Calculated properties

When a neutral Sr vacancy defect (v_{Sr}) in triclinic Ba8CaSr2 (space group P-1, #2) (33-atom cell, from the pure elements) is calculated with vdW-DF3-opt1 (remark: doubtful: it includes the strain energy of another functional's geometry), the formation enthalpy is 1.2 eV.
We ran r2SCAN+SOC on neutral interstitial W (W_{i}) in tetragonal N3Ti2W2 (space group I4/mmm, #139) (35-atom cell, from the pure elements) (remark: doubtful: it includes the strain energy of another functional's geometry) and found that its formation enthalpy is 9.9 eV.
When a neutral Mn vacancy defect (v_{Mn}) in cubic F3FrMn (space group Pm-3m, #221) (30-atom cell, from the pure elements) is calculated with DFT (PBEsol) (remark: doubtful), the formation enthalpy is 0.4 eV.
When a neutral P vacancy defect (v_{P}) in hexagonal As4Ca3P2Sr3 (space group P-62m, #189) (36-atom cell, from the pure elements) is calculated with MACE-MPA-0 (machine-learned potential), the formation enthalpy is 1.8 eV.
When a neutral P vacancy defect (v_{P}) (next to 2 Nb and 4 Ta) in orthorhombic MoNbP3Ta (space group Amm2, #38) (30-atom cell, from the pure elements) is calculated with PET-OMat-S (machine-learned potential), the formation enthalpy is 4.1 eV.
When a neutral Se vacancy defect (v_{Se}) (next to 3 Hf) in trigonal Hf3S4Se4Ti (space group P-3m1, #164) (36-atom cell, from the pure elements) is calculated with r2SCAN+D3(BJ), the formation enthalpy is 4.0 eV.
When a neutral Y vacancy defect (v_{Y}) (6-fold site) in hexagonal Al3Ni2Y (space group P6/mmm, #191) (36-atom cell, from the pure elements) is calculated with DFT (PBEsol), the formation enthalpy is 3.8 eV.
We ran PET-OMAD-S (machine-learned potential) on a neutral Pd-on-Ag antisite defect (Pd_{Ag}) in cubic AgPd2Zn (space group Fm-3m, #225) (32-atom cell, from the pure elements) and found that its formation enthalpy is 0.1 eV.
When a neutral Au-on-Ge antisite defect (Au_{Ge}) (4-fold site) in tetragonal Au5Ba2Ge3 (space group P-4m2, #115) (30-atom cell, from the pure elements) is calculated with HSE06 hybrid DFT (remark: doubtful: it includes the strain energy of another functional's geometry), the formation enthalpy is -0.3 eV.
We ran AM05 on a neutral Ru vacancy defect (v_{Ru}) in rhombohedral AgF6Ru (space group R-3, #148) (32-atom cell, from the pure elements) and found that its formation enthalpy is 9.4 eV.
When a neutral In vacancy defect (v_{In}) (site 2 of 2) in trigonal Al2AsIn2P3 (space group P3m1, #156) (32-atom cell, from the pure elements) is calculated with MACE-MPA-0 (machine-learned potential), the formation enthalpy is 3.0 eV.
When a neutral Al vacancy (site 4 of 4) in YZr3Al8 (space group R3m) (36-atom cell, from the pure elements) is calculated with HSE06 hybrid DFT (remark: doubtful: it includes the strain energy of another functional's geometry), the formation enthalpy is 2.3 eV.
When a neutral Zn vacancy defect (v_{Zn}) in trigonal CaInZn (space group P31m, #157) (27-atom cell, from the pure elements) is calculated with r2SCAN meta-GGA, the formation enthalpy is 1.0 eV.
When a neutral Hf-on-Rh antisite in HfRh4Zn2Ga (space group P4/mmm) (32-atom cell, from the pure elements) is calculated with r2SCAN+SOC (remark: doubtful: it includes the strain energy of another functional's geometry), the formation enthalpy is 2.2 eV.
We ran vdW-DF2 on a neutral Cd-on-Te antisite defect (Cd_{Te}) in tetragonal Cd7Se5Te2 (space group I-4m2, #119) (28-atom cell, from the pure elements) (remark: doubtful: it includes the strain energy of another functional's geometry) and found that its formation enthalpy is 2.2 eV.
We ran r2SCAN meta-GGA on a neutral Zn vacancy defect (v_{Zn}) (site 2 of 2) in tetragonal GaIr4MgZn2 (space group P4/mmm, #123) (32-atom cell, from the pure elements) and found that its formation enthalpy is 3.5 eV.